compound  theory  remark  calculated band gap [eV]
MgAgAs-type NiErSb  HSE12  doubtful  0.35